Simulation summary

monoclinic CrSc$_2$MnO$_6$ (P2$_1$/c), at 300 K
functional: r2SCAN+U
frequency at 50% cumulative lattice thermal conductivity for 100 nm grains: 108 cm⁻¹
frequency at 90% cumulative lattice thermal conductivity for 100 nm grains: 340 cm⁻¹

monoclinic CuNa$_2$F$_4$ (P2$_1$/c), at 300 K
functional: r2SCAN
frequency at 50% cumulative lattice thermal conductivity for 100 nm grains: 75 cm⁻¹
frequency at 90% cumulative lattice thermal conductivity for 100 nm grains: 232 cm⁻¹

monoclinic AuCuF$_6$ (P2$_1$/c), at 300 K
functional: r2SCAN
frequency at 50% cumulative lattice thermal conductivity for 100 nm grains: 59 cm⁻¹
frequency at 90% cumulative lattice thermal conductivity for 100 nm grains: 296 cm⁻¹

orthorhombic Al$_5$Sb$_3$Te$_3$ (Pmm2), at 600 K
functional: r2SCAN+rVV10
frequency at 50% cumulative lattice thermal conductivity for 100 nm grains: 58 cm⁻¹
frequency at 90% cumulative lattice thermal conductivity for 100 nm grains: 105 cm⁻¹

Ca5Si2O8(SO4) (Pnma), at 300 K
functional: r2SCAN
frequency at 50% cumulative lattice thermal conductivity for 100 nm grains: 81 cm⁻¹
frequency at 90% cumulative lattice thermal conductivity for 100 nm grains: 349 cm⁻¹

triclinic PdSi$_4$P$_4$ (P1), at 300 K
functional: r2SCAN
frequency at 50% cumulative lattice thermal conductivity for 100 nm grains: 89 cm⁻¹
frequency at 90% cumulative lattice thermal conductivity for 100 nm grains: 174 cm⁻¹

TiFeRhAl (F-43m), at 300 K
functional: r2SCAN
frequency at 50% cumulative lattice thermal conductivity for 100 nm grains: 154 cm⁻¹
frequency at 90% cumulative lattice thermal conductivity for 100 nm grains: 279 cm⁻¹

monoclinic VLiO$_2$ (C2/m), at 600 K
functional: r2SCAN+U
frequency at 50% cumulative lattice thermal conductivity for 100 nm grains: 171 cm⁻¹
frequency at 90% cumulative lattice thermal conductivity for 100 nm grains: 461 cm⁻¹

monoclinic ScPdZnO$_4$ (C2/c), at 300 K
functional: r2SCAN
frequency at 50% cumulative lattice thermal conductivity for 100 nm grains: 88 cm⁻¹
frequency at 90% cumulative lattice thermal conductivity for 100 nm grains: 218 cm⁻¹

tetragonal ordered Sr$_{0.5}$Ca$_{0.5}$O (P4/mmm), at 300 K
functional: r2SCAN
frequency at 50% cumulative lattice thermal conductivity for 100 nm grains: 105 cm⁻¹
frequency at 90% cumulative lattice thermal conductivity for 100 nm grains: 257 cm⁻¹

SrGe(PO4)2 (C2/c), at 300 K
functional: r2SCAN
frequency at 50% cumulative lattice thermal conductivity for 100 nm grains: 81 cm⁻¹
frequency at 90% cumulative lattice thermal conductivity for 100 nm grains: 346 cm⁻¹

rhombohedral AlCuP$_2$S$_6$ (R3), at 600 K
functional: r2SCAN+rVV10
frequency at 50% cumulative lattice thermal conductivity for 100 nm grains: 49 cm⁻¹
frequency at 90% cumulative lattice thermal conductivity for 100 nm grains: 106 cm⁻¹

orthorhombic AlSrH$_5$ (Pbcm), at 300 K
functional: r2SCAN
frequency at 50% cumulative lattice thermal conductivity for 100 nm grains: 71 cm⁻¹
frequency at 90% cumulative lattice thermal conductivity for 100 nm grains: 485 cm⁻¹

GeSi (C2/m), at 600 K
functional: r2SCAN
frequency at 50% cumulative lattice thermal conductivity for 100 nm grains: 86 cm⁻¹
frequency at 90% cumulative lattice thermal conductivity for 100 nm grains: 158 cm⁻¹

monoclinic CuC$_4$N$_2$H$_4$Cl$_2$ (C2/m), at 300 K
functional: r2SCAN+rVV10
frequency at 50% cumulative lattice thermal conductivity for 100 nm grains: 63 cm⁻¹
frequency at 90% cumulative lattice thermal conductivity for 100 nm grains: 236 cm⁻¹

orthorhombic Pr$_4$O$_4$Se$_3$ (Amm2), at 600 K
functional: r2SCAN
frequency at 50% cumulative lattice thermal conductivity for 100 nm grains: 68 cm⁻¹
frequency at 90% cumulative lattice thermal conductivity for 100 nm grains: 357 cm⁻¹

tetragonal V$_2$ScYO$_8$ (I-4m2), at 300 K
functional: r2SCAN
frequency at 50% cumulative lattice thermal conductivity for 100 nm grains: 106 cm⁻¹
frequency at 90% cumulative lattice thermal conductivity for 100 nm grains: 338 cm⁻¹

tetragonal In$_5$AgSe$_8$ (P-42m), at 300 K
functional: r2SCAN+rVV10
frequency at 50% cumulative lattice thermal conductivity for 100 nm grains: 40 cm⁻¹
frequency at 90% cumulative lattice thermal conductivity for 100 nm grains: 69 cm⁻¹

BaNd₂CoS₅ (#140), at 300 K
functional: r2SCAN
frequency at 50% cumulative lattice thermal conductivity for 100 nm grains: 50 cm⁻¹
frequency at 90% cumulative lattice thermal conductivity for 100 nm grains: 152 cm⁻¹

Na4Ga3Si3O12Br (P-43n), at 600 K
functional: r2SCAN
frequency at 50% cumulative lattice thermal conductivity for 100 nm grains: 42 cm⁻¹
frequency at 90% cumulative lattice thermal conductivity for 100 nm grains: 115 cm⁻¹

triclinic PtCuF$_6$ (P-1), at 600 K
functional: r2SCAN
frequency at 50% cumulative lattice thermal conductivity for 100 nm grains: 55 cm⁻¹
frequency at 90% cumulative lattice thermal conductivity for 100 nm grains: 171 cm⁻¹

trigonal TaHfInO$_6$ (P-31c), at 300 K
functional: r2SCAN
frequency at 50% cumulative lattice thermal conductivity for 100 nm grains: 87 cm⁻¹
frequency at 90% cumulative lattice thermal conductivity for 100 nm grains: 263 cm⁻¹

PtS2 (P63mc), at 600 K
functional: r2SCAN+rVV10
frequency at 50% cumulative lattice thermal conductivity for 100 nm grains: 91 cm⁻¹
frequency at 90% cumulative lattice thermal conductivity for 100 nm grains: 143 cm⁻¹

triclinic CuCo$_2$P$_2$O$_8$ (P-1), at 600 K
functional: r2SCAN+U
frequency at 50% cumulative lattice thermal conductivity for 100 nm grains: 79 cm⁻¹
frequency at 90% cumulative lattice thermal conductivity for 100 nm grains: 197 cm⁻¹